{"compound": "half-Heusler MgPtSb", "method": "DFT (PBEsol)", "magnetic moment [μB/atom]": 0.00}
{"compound": "monoclinic Mo1 O6 Te1", "space_group": "Pc", "method": "r2SCAN meta-GGA", "magnetic moment [μB/atom]": 0.00}
{"compound": "monoclinic Au1 Ir1 Te4", "space_group": "P2/m", "method": "r2SCAN+D4", "magnetic moment [μB/atom]": 0.00}
{"compound": "monoclinic Be1 F6 Hg1 Li2", "space_group": "C2", "method": "r2SCAN meta-GGA", "magnetic moment [μB/atom]": 0.00}
{"compound": "rhombohedral K1 Na1 O3 Pb2", "space_group": "R32", "method": "r2SCAN meta-GGA", "magnetic moment [μB/atom]": 0.00}
{"compound": "ZnAs2", "space_group": "Pna21", "method": "r2SCAN+D4", "magnetic moment [μB/atom]": 0.00}
{"compound": "rhombohedral In1 Sn1 Te2", "space_group": "R-3m", "method": "r2SCAN meta-GGA", "magnetic moment [μB/atom]": 0.00}
{"compound": "CaB2O4", "space_group": "C2", "method": "r2SCAN meta-GGA", "magnetic moment [μB/atom]": 0.00}
{"compound": "tetragonal Li1 Na1 S1", "space_group": "P4/nmm", "method": "r2SCAN+rVV10", "magnetic moment [μB/atom]": 0.00}
{"compound": "RbIrSeS", "space_group": "P3m1", "method": "r2SCAN meta-GGA", "magnetic moment [μB/atom]": 0.00}
{"compound": "tetragonal O4 Pa1 Sb1", "space_group": "I4_1/amd", "method": "r2SCAN meta-GGA", "magnetic moment [μB/atom]": 0.00}
{"compound": "ScMgZr2", "space_group": "P4mm", "method": "r2SCAN meta-GGA", "magnetic moment [μB/atom]": 0.00}